Computed values

When the Pd$_6$Al (10-17) surface (R-3m, no. 166) is calculated with r²SCAN, the work function φ is 4.95 eV.
We ran r2SCAN+rVV10 on the (11-20) surface of CdAlSbS (R3m) and found that its surface energy per unit area is 0.59 J/m^2.
We ran HSE on LaSiBr (P-3m1) and found that its computed E$_{gap}$ is 0.00 eV.
When zinc aluminum selenide (I-4, no. 82) is calculated with r2SCAN+rVV10, the shallow-donor binding energy in the hydrogenic effective-mass approximation is 51.8 meV, the donor Bohr radius is 16.6 angstrom and the effective static dielectric constant seen by a point charge is 8.3.